Simulation summary

compound; space group; method; n-type doping limit (E_CBM − EF) [eV]; p-type pinning energy relative to the VBM [eV]
trigonal Bi4CdTe7; P-3m1, No. 164; the study of doping limits (r2SCAN+rVV10, against HSE06's band edges); 0.217; 0.36